{"formula": "Si(111) surface with each topmost Si atom bonded to one H atom", "case": "etch step (*Si)2SiI2 → the surface without it + SiI2(g) (SiI2 leaving; once the site has reacted with 1 HI), simulation cell of 1.15 nm²", "xc": "rev-vdW-DF2//r2SCAN+rVV10", "remark": "r2SCAN+rVV10 missed its lab check on barriers; the product is barely a minimum; the saddle may be that of another motion", "ΔE‡_rev (adsorbed products → TS) [eV]": 0.01}